DFT results

When RuO$_3$* dissociation to RuO$_2$* + O* on Si/Ru(0001) with 15.7 Si atoms/nm² (1.02 nm² of surface per periodic cell) is calculated with RPBE//rev-vdW-DF2 (remark: the surface itself rearranges; an adsorbed state may be short-lived; the barrier may be far too high, as the path may not begin at the reactant's lowest pose; the layer is metastable; only an estimate, as no saddle converged), the forward barrier E$_a$,fwd, referenced to the adsorbed reactant is 0.11 eV.
We ran r2SCAN+rVV10//rev-vdW-DF2 on the dissociation step Ir(CH$_2$CHCH$_2$)$_3$(ad) → Ir(CH$_2$CHCH$_2$)$_2$(ad) + CH$_2$CHCH$_2$(ad) on Ir(111) precovered with 3.1 × 10¹⁴ CH$_2$CHCH$_2$/cm² (1.61 nm² of surface per periodic cell) (remark: the same calculation in rev-vdW-DF2 missed its lab check on clean surfaces' barriers) and found that its forward barrier E$_a$,fwd, referenced to the adsorbed reactant is 0.57 eV.